{"compound": "orthorhombic Sr₂CaSn₂O₇", "space_group": "Cmc2₁", "method": "r2SCAN+rVV10", "bulk elastic modulus [GPa]": 141}